First-principles data

Ba$_{2}$Zn$_{7}$Tl (space group P-4m2, tetragonal) | PET-OMat-S (machine-learned potential) | frequency of the lowest Γ-point optical mode (negative values denote imaginary frequencies) 39.59 cm-1
LiPd$_{2}$ (space group Fd-3m, cubic) | LDA | frequency of the lowest Γ-point optical mode (negative values denote imaginary frequencies) 53.16 cm-1